Ba2GeTe5 in Cm, monoclinic, neutral barium vacancy, 32 atoms per supercell, pure elements as reference; HSE06 (remark: doubtful: it includes the strain energy of another functional's geometry); formation energy: 5.00 eV
Ga2S2Te in I41md, Ir substituting for Ga, 1 in 12; HSEsol; theoretical gap between filled and empty levels: 1.018 eV